Calculated properties

## SrNiO$_3$(10$\bar{1}$0) slab [P6$_3$mc, #186], 13.9 Å thin film
SOGGA results
ionization potential: 3.97 eV

## Hf$_3$Co$_2$Zn$_3$ [P$\bar{6}$2m, #189]
MACE-MPA-0 (machine-learned potential) results
shear modulus (VRH average): 52.68 GPa
aggregate Young's modulus Y (VRH): 138.2 GPa
elastic stiffness coefficient c$_{11}$: 182.8 GPa
elastic stiffness coefficient c$_{12}$: 88.05 GPa
elastic stiffness coefficient c$_{13}$: 96.34 GPa
elastic stiffness coefficient c$_{33}$: 172.6 GPa

## SnGeSe$_2$ [P2$_1$/c, #14], neutral Ge$_\text{Se}$ (next to 2 Ge and 1 Sn), supercell size: 32 atoms, reference: pure elements
r2SCAN+rVV10 results
formation enthalpy: 2.35 eV

## SrAu$_4$Sb [F$\bar{4}$3m, #216], neutral Sr$_\text{Sb}$, 24-atom supercell
OFR2 results
DOS within ~0.4 eV of E$_F$: 0.251 states/eV per atom

## Y$_4$Si$_5$Ge [C2/m, #12]
mBEEF results
DOS within ~0.4 eV of E$_F$: 0.295 states/eV per atom

## LaPtPdIn [R3m]
HSE06 hybrid DFT results
DOS within ~0.2 eV of E$_F$: 0.447 states/eV per atom
average Fermi velocity: 6.633 10⁵ m/s

## FrAgF$_5$(100) slab [C2/m, #12], 13.3 Å thin film
HSE06 hybrid DFT results
computed band gap E$_g$: 0.00 eV

## PtIn$_2$(311) slab [Fm$\bar{3}$m, #225], 7.7 Å thin film
HSE12 results
remark: doubtful: it includes the strain energy of another functional's geometry
surface energy γ: 1.22 J/m2

## MgIn2SnO6 [R3], neutral Sn vacancy, 40-atom cell
MS-B86bl results
net spin magnetic moment per cell: 4.002 μ_B
highest spin moment of any atom: 0.591 μ_B

## Cu$_2$ZnO$_3$(100) slab [Pmmn, #59], 7.8 Å thin film
HSE06 hybrid DFT results
ionization potential: 5.16 eV

## pyrite-type PbO$_2$ [Pa$\bar{3}$, #205], Nb$_\text{Pb}$, 1 of 16 replaced
r2SCAN-L results
remark: doubtful: it includes the strain energy of another functional's geometry
ΔE$_{sub}$: -6.81 eV

## Ti$_2$Co$_4$Al$_3$ [P$\bar{3}$m1, #164], Si$_\text{Al}$ (14-fold site), 1 of 12 replaced
HSE06 hybrid DFT results
DOS within ~0.4 eV of E$_F$: 0.210 states/eV per atom
spin polarization near E$_F$: 75.47 %
net spin magnetic moment per cell: 21 μ_B
highest spin moment of any atom: 1.719 μ_B

## La$_6$RhSb$_2$ [P31m, #157]
r2SCAN+D3(BJ)-ATM results
DOS within ~0.4 eV of E$_F$: 1.158 states/eV per atom

## Ba$_4$SrAu(010) slab [P2$_1$/m, #11], 12.5 Å thin film
DFT-LDA results
workfunction: 0.88 eV

## CdHgAsBr [Pmma, #51], isolated sheet, layer count 2
HSE06+D3 results
nearest-neighbor distance averaged over all atoms: 2.591 Å
thickness d from the bottommost to the topmost atom: 19.31 Å
mean interlayer d-spacing: 9.790 Å

## Cu2HgSnS2Te2 [Fmm2], Zn substituting for Hg, 1 in 4
HSE06 hybrid DFT results
ΔE$_{sub}$: -0.89 eV